vdW-DF-C09 gives IrIn$_{2}$ (space group Fm$\bar{3}$m) (remark: without LO-TO splitting) a highest-frequency Γ mode without LO–TO splitting of 153 1/cm. r²SCAN+rVV10 gives Sn$_{2}$Ge$_{3}$SeTe$_{4}$ (space group R3m) (remark: without LO-TO splitting) a highest-frequency Γ mode without LO–TO splitting of 176 1/cm. vdW-DF2 predicts that MgNi2Ga (space group P4/mmm) (remark: without LO-TO splitting) has a highest-frequency Γ mode without LO–TO splitting of 280 1/cm. rVV10 predicts that PtSBr$_{2}$ (space group P2$_{1}$/m) (+2% (100) biaxial strain, out-of-plane dimension fixed) (remark: without LO-TO splitting) has a highest-frequency Γ mode without LO–TO splitting of 353 1/cm. rVV10 predicts that YFCl$_{2}$ (space group P6$_{3}$/mmc) (using the YFBr$_{2}$ cell parameters) (remark: without LO-TO splitting) has a highest-frequency Γ mode without LO–TO splitting of 354 1/cm. DFT-r2SCAN predicts that AlGa$_{3}$N$_{2}$P$_{2}$ (space group P3m1) (using the AlGa$_{3}$N$_{2}$As$_{2}$ cell parameters) (remark: doubtful: differences from other cells or methods may come from unequal k-meshes, smearings or other settings; without LO-TO splitting) has a highest-frequency Γ mode without LO–TO splitting of 609 1/cm. DFT-PBEsol gives ZnIn4N4S (space group R3m) (+2% biaxial strain in the (0001) plane, other dimensions held) (remark: without LO-TO splitting) a highest-frequency Γ mode without LO–TO splitting of 561 1/cm. DFT-PBEsol gives MgGa$_{2}$GeN$_{4}$ (space group I$\bar{4}$2m) (remark: without LO-TO splitting) a highest-frequency Γ mode without LO–TO splitting of 708 1/cm.